Simulation summary

[the study of adsorption in HSE06+D4 (starting from r2SCAN's structures)] ThZrO₄ (No. 13), (111̄) surface plane: F adsorption energy (HSE06+D4) = 1.19 eV